Task: estimate the r2SCAN+rVV10 result for an O dangling bond (backed by two Al) with F in place of the O near the interface of amorphous Al2O3 on monolayer MoS2 (2.1 Å from interface 2 on the amorphous Al2O3 side) (remark: one site in one model; shallow levels aren't counted).
Answer: energetically favoured defect charge q throughout the energy gap of single-layer MoS2 0.00 e

Q: What does PW6B95-D3(BJ)//ωB97X-D3(BJ) give for the association complex formed by InF3 and GeH4 in the gas phase before they exchange ligands to yield InHF2 and GeH3F (singlet state) (remark: not checked against measurements)?
A: The H(298 K) − ΣH(free reactants, 298 K) is -31.8 kJ/mol.

Q: What does optB86b-vdW give for a bilayer of α-In2Se3-type In2S3 (fourfold side down) on α-In2Se3-type In2S3 (fourfold side up) midway between AcBbA BcCaB and AcBbA CaAbC stacking (anion sites in capitals, lowest plane first, at a biaxial strain of -4%) (remark: not checked against measurements; a layer's own planes slip at some shifts, so it may keep its form only by symmetry)?
A: The E_rel w.r.t. AcBbA BcCaB stacking is 15.29 meV per unit cell and the interlayer distance between facing atomic planes is 3.124 angstrom.

Task: estimate the RPBE-D3//r2SCAN+rVV10 result for EtOH adsorbed on bare amorphous Al2O3 (coverage 0.90 per nm², reacted: split into C2H5O (on Al) and H (on O), 1 O-H bond opened) (remark: not checked against measurements; one small patch, and a learned potential made the glass; other products may be lower).
Answer: E_ads for reactive adsorption from the gas phase (negative if exothermic) -1.93 eV

Q: What does r2SCAN+rVV10 give for a loss peak (mostly the C-H stretch of CH3 bonded to N; the lower in wavenumber of 2 such) in the infrared difference spectrum (after less before, reacting groups only, field normal to the surface, 20 cm-1 line width) of the step NMe2* + H* → HNMe2 (earlier: HNMe2 dissociates at a bond to H) on uncovered (111) face of rhodium (computational cell 1.0 nm² in area) (remark: not checked against measurements; the product may have lower forms)?
A: The IR intensity loss per cell (equivalent single line of the same peak height) is 3.7 km/mol.

Q: What does r2SCAN+rVV10 on r2SCAN geometries give for an Ga atom inserted into amorphous Ta2O5 (electron chemical potential at midgap) (remark: not checked against measurements; a learned potential made the glass)?
A: The q of the most stable charge state is 3 e.

Task: estimate the RPBE on rescaled r2SCAN geometries result for the V_Si–F complex in MoSi2 in I4/mmm, No. 139 (F with 1 Mo and 4 Si neighbors) (remark: not checked against measurements).
Answer: binding energy Eb between the vacancy and the F interstitial (zero-point vibrations omitted, positive if binding is favourable) 4.05 eV and trapping energy of interstitial fluorine at the vacancy (positive if trapping is favourable, including r2SCAN zero-point energy) 4.07 eV

Q: What does r2SCAN give for the Cu_Mo–Cl_Mo defect pair in Mo in Im-3m, No. 229 (pair at r = 2.60 Å, sites 2.73 Å apart in the undistorted lattice, 1 matrix atom neighbouring both, periodic cell of 108 sites) (remark: this method missed its lab check on indium's pairs in Cu and Ag)?
A: The binding energy of the complex (positive if association is favoured) is 0.264 eV.

Q: What does DD-PBE0 on HSE06 geometries give for Ge on La's site next to Y on La's site in hexagonal La2O3 in P-3m1 (charge 0, spin 1/2, about Cs symmetry, nucleus: Y with 7 O at 2.24 to 2.55 Å, part of the defect, 3.41 Å from the atom with the most spin) (remark: this charge is never the stable one; the isotropic part lacks core polarization)?
A: The isotropic part of the ⁸⁹Y hyperfine tensor is -2.20 MHz and the anisotropic ⁸⁹Y hyperfine parameter b (A∥ = a + 2b) is -0.11 MHz.

Q: What does r2SCAN-D4//ωB97X-D3(BJ) give for the gas-phase dissociative electron attachment e⁻ + Hf(OMe)4(OMe2) → Hf(OMe)3(OMe2)⁻ (as loosely held pieces) + OCH3 (remark: not checked against measurements)?
A: The thermodynamic threshold energy at 0 K is 4.87 eV.

Task: estimate the ωB97M-V/SMD//B3LYP-D4 result for the first transition state in the aqueous oxidation of the Si-Si bond of SiF3-Si(OH)3 (a cluster model of silicon) by peracetic acid (3 further explicit waters, etchant at 1 mol/L, multistep oxidation; at this point: Si-O forms and H transfer).
Answer: Si(central)–Si(leaving) Wiberg index 0.80, IAO partial charge of the central Si 1.54 e, charge of the departing Si atom in the intrinsic atomic orbital basis 1.51 e and forming-bond Si–O Wiberg index 0.22

Q: What does LAK on r2SCAN geometries give for an In atom (bonded to 6 O; 3.27 Å from the defect) at interstitial H (charge -1; as a hydroxyl; nearest metals Ga at 2.7 Å, Ga at 2.7 Å, In at 2.8 Å, In at 2.8 Å and Ga at 3.2 Å) in amorphous indium gallium oxide with an atomic In:Ga ratio of 3:1 (remark: such values missed their lab check, which had only other elements; a learned potential made the glass; metals trap two of the electrons, and in HSE06 such forms are almost never as stable as charge +1; includes a lasting rearrangement of the glass)?
A: The QCC C_Q for In-115 is -162 MHz.

Task: estimate the HSE06 ΔSCF on r2SCAN geometries result for an O atom (neighbours Zn at 1.97 Å (which has 4 O), In at 2.07 Å (6 O), In at 2.14 Å (5 O); 2.97 Å from the defect) at interstitial H (charge -1; as H on metal; nearest metals In at 1.8 Å, In at 1.9 Å, In at 3.0 Å, In at 3.5 Å and Zn at 3.6 Å) in amorphous indium zinc oxide with an atomic In:Zn ratio of 5:1 (remark: not checked against measurements; a learned potential made the glass; usually not the lowest form at this charge; without the cell's charged background, about 0.2 eV higher per unit of positive charge).
Answer: core-electron binding energy shift ΔCEBE of O 1s from the O mean in the defect-free film -0.14 eV

Q: What does r2SCAN molecular dynamics give for the recoil ejection of Br from the surface of surface obtained by adding 6.8 HBr units per nm² to clean Si(100) with p(2×2) dimer buckling (kick along the outward normal to the Br atom, which has 1 Br-Si bond to the surface and is outermost, 1.18 nm² cell at 0 K, one trajectory after a recoil of 4.076 eV, the departing fragment being the kicked atoms with any ligands that hung on them, less any that have broken away) (remark: may be off, as the trajectory didn't conserve energy well)?
A: The kinetic energy associated with the fragment's normal velocity at 18.39 fs is 3.46 eV, the kinetic energy associated with the fragment's normal velocity at 35.99 fs is 2.51 eV, the kinetic energy associated with the fragment's normal velocity at 57.99 fs is 1.49 eV, the kinetic energy associated with the fragment's normal velocity at 88.79 fs is 0.95 eV, the kinetic energy associated with the fragment's normal velocity at 126.19 fs is 0.41 eV and the kinetic energy associated with the fragment's normal velocity at 394.59 fs is 0.04 eV.

Q: What does PBEsol ΔSCF on r2SCAN+rVV10 geometries give for an S atom (bonded to 3 O and C) of intact adsorbed MeSO3H on bare W(110) (coverage 0.88 per nm²) (remark: not checked against measurements; at best metastable, as a reacted form is lower)?
A: The core-level S 2p3/2 binding-energy shift (relative to S bonded to 3 O and C in gaseous MeSO3H, after adding the adsorbate-free surface's work function) is -1.19 eV.

Q: What does PBEsol give for the band of the bend of CH bonded to two C and Pt (the 4th highest in wavenumber of 4 such; one mode per cell) at the reacting site after the step Pt(MeCp)Me3 → C9H15Pt* + H* (Pt(MeCp)Me3 dissociates at a C-H bond of the ring's methyl) on uncovered (111) face of iridium (computational cell 1.0 nm² in area) (remark: not checked against measurements; the product may have lower forms)?
A: The IR intensity per cell from the dynamic dipole normal to the surface is 1.6 km/mol.

Task: estimate the r2SCAN+rVV10 result for a single Sn adatom at an A step (with a square microfacet) of Zn(0001) (remark: this method missed its lab check on barriers).
Answer: activation energy for adatom hopping along the foot of the step 0.282 eV, E_hop for descent over the step (from the upper edge) 0.585 eV and step-descent barrier by exchange, from the upper step edge 0.033 eV

Task: estimate the r2SCAN result for interstitial C diffusion in Zr in P63/mmc, No. 194 (rate-limiting transition state for 3D diffusion, C adjacent to 5 Zr).
Answer: Bader charge on C -1.99 e and QTAIM atomic basin volume of C 15.1 Å3

Task: estimate the DD-PBE0 on HSE06 geometries result for Al incorporated on the Hf sublattice neighboring Y incorporated on the Hf sublattice in HfO2 in Pca21, No. 29 (charge -1, spin 1/2, about C1 symmetry, nucleus: Hf with 7 O at 2.02 to 2.29 Å, 2.29 Å from the atom with the most spin) (remark: this charge is never the stable one; the electron may be partly the host's own; the isotropic part lacks core polarization).
Answer: A_iso(¹⁷⁷Hf) -9.12 MHz and ¹⁷⁷Hf anisotropic hyperfine parameter b (A∥ = a + 2b) -0.26 MHz

Q: What does PBEsol ΔSCF on r2SCAN+rVV10 geometries give for an Al atom (in CH3AlCl; bonded to C and Cl, and to 2 N and Ga of the surface) of reacted AlMe2Cl (split into CH3AlCl (on Ga and N) and CH3 (on Ga)) on clean GaN(10-10) surface (1.01 nm⁻² coverage) (remark: its lab check passed, but had no case like this; its calibration, in a metal, may not carry over; other products may be lower)?
A: The Al 2p3/2 BE (vs. E_vac of the adsorbate-free surface, one-point calibration to experiment) is 78.79 eV.

Task: estimate the r2SCAN result for oxygen interstitial (O_i) in a-In-Ga-Zn-O with In:Ga:Zn = 5:1:6 (remark: a learned potential made the glass; not checked against measurements; it may sooner change its charge at some sites; a lower hop is often missed).
Answer: standard deviation over sites of the lowest single-hop barrier (charge -2, the spare oxide ion moves on) 0.30 eV

Task: estimate the r2SCAN with semicore states result for the 48 Zn atoms in amorphous indium zinc oxide with an atomic In:Zn ratio of 1:2 (defect-free quenched configuration #4) (remark: such values missed their lab check; a learned potential made the glass).
Answer: average magnitude of the ⁶⁷Zn quadrupole coupling constant C_Q over all Zn atoms 21.1 MHz, ⟨abs(C_Q)⟩ of ⁶⁷Zn over the 38 sites with 4 Zn–O bonds each 19.9 MHz and ⟨abs(C_Q)⟩ of ⁶⁷Zn over the 8 sites with 5 Zn–O bonds each 19.3 MHz

Q: What does PBEsol ΔSCF on r2SCAN+rVV10 geometries give for a C atom (in C6H14N; bonded to H, N and 2 C; C-N 1.48 Å, C-C 1.53 Å) of the adsorbed product of the step SiH3* → SiH2* + H* (earlier: SiH3(NiPr2) dissociates at its bond to NiPr2) on bare anatase TiO2(101) (coverage 0.86 per nm²) (remark: not checked against measurements; the product may have lower forms)?
A: The core-level C 1s binding-energy shift (relative to C bonded to H, N and 2 C in gaseous SiH3(NiPr2)) is -0.99 eV.

Task: estimate the LDA on r2SCAN+rVV10 geometries result for a free-standing (100) film of 6 cation layers cut from polar orthorhombic (Pca21) Hf0.5Zr0.5O2 (polar axis c, Hf and Zr in alternate planes, 1×2 cell, bare, doped with 1 Ce for Hf per 51 Å² cell, dopants in the second cation layer at the face with the lower vacuum level before doping) (remark: not checked against measurements).
Answer: solution energy per Ce, taking up fluorite CeO2 and giving off monoclinic HfO2 0.457 eV per Ce and doping-induced change in the vacuum-level step (face with the higher undoped vacuum level minus face with the lower) 0.05 eV